Calculated properties

gallium dopant replacing silicon at film site 8, next to 7 Ti and 2 Si atoms, in sample 23 of an amorphous Ti₀.₅₀Si₀.₅₀ contact to silicon by PET-MAD (a learned potential, unrelaxed) → segregation energy relative to the bulk 0.234 eV
sample 3 of the contact of amorphous Ni₀.₅₀Si₀.₅₀ on silicon with Si replaced by Sb at plane 4, site 1 (4 Si neighbours) by r2SCAN (VASP, relaxed) → segregation energy relative to the bulk -0.542 eV, ΔSBH for electrons -1.11 eV, volume increase due to the dopant 7.95 Å³
sample 10 of silicon contacted by amorphous Ti₀.₅₀Si₀.₅₀ with the Si atom at site 1 of plane 1 (adjacent to 1 Ti and 4 Si) replaced by B by PET-MAD (a learned potential, unrelaxed) → segregation energy relative to the bulk -0.237 eV
sample 1 of the junction between Si₀.₅Ge₀.₅ and amorphous Ti₀.₅₀(Si,Ge)0.50 with P in place of Ge (atomic layer 2, site 4, first coordination shell: 1 Ti, 2 Ge, 2 Si) by PET-MAD (a learned potential, unrelaxed) → segregation energy relative to the bulk -0.0463 eV
tin dopant replacing silicon at film site 2, next to 5 Zr and 1 Si atoms, in sample 2 of an amorphous Zr₀.₅₀Si₀.₅₀ contact to silicon by r2SCAN (VASP, relaxed, spin orbit: False) → segregation energy relative to the bulk 0.151 eV, ΔSBH for electrons -0.0239 eV, volume increase due to the dopant 4.75 Å³
sample 4 of the contact of amorphous Ni₀.₅₀Si₀.₅₀ on silicon with Si replaced by In at plane 3, site 3 (4 Si neighbours) by r2SCAN (VASP, relaxed, spin orbit: False) → segregation energy relative to the bulk -0.328 eV, ΔSBH for electrons 0.311 eV, volume increase due to the dopant 6.91 Å³
substitutional In on Si site 2 (1 Ti, 2 Ge and 2 Si neighbors) in plane 1 of the amorphous Ti₀.₃₃(Si,Ge)0.67/Si₀.₅Ge₀.₅ interface (sample 2) by HSE06+SOC → segregation energy relative to the bulk -0.81 eV, ΔSBH for electrons -0.00579 eV
Sb for Ge in the film (site 7, with 5 Ti and 2 Ge as neighbours) at a contact of amorphous Ti0.50(Si,Ge)0.50 on Si0.5Ge0.5, sample 1 by PET-MAD (a learned potential, unrelaxed) → segregation energy relative to the bulk -0.48 eV
B for Si in plane 4 (site 1, with 4 Si as neighbours) at a contact of amorphous Zr0.50Si0.50 on Si, sample 3 by r2SCAN (VASP, relaxed) → segregation energy relative to the bulk -0.543 eV, ΔSBH for electrons 0.830 eV, volume increase due to the dopant -12.0 Å³
tin interstitial at site 1 (1 Ti and 8 Si neighbours) in an amorphous Ti₀.₅₀Si₀.₅₀ contact layer on silicon (sample 1) by r2SCAN (VASP, relaxed) → segregation energy relative to the bulk 0.0291 eV, ΔSBH for electrons -0.00376 eV, volume increase due to the dopant 16.7 Å³
sample 23 of the contact of amorphous Ti₀.₅₀Si₀.₅₀ on silicon with Si replaced by S at plane 2, site 1 (4 Si neighbours) by HSE06+SOC → segregation energy relative to the bulk -1.27 eV, ΔSBH for electrons -0.417 eV
sample 1 of the contact of amorphous Ti₀.₅₀Si₀.₅₀ on silicon with Si replaced by As at plane 5, site 1 (4 Si neighbours) by r2SCAN (VASP, relaxed) → segregation energy relative to the bulk -0.195 eV, ΔSBH for electrons -0.590 eV, volume increase due to the dopant 2.78 Å³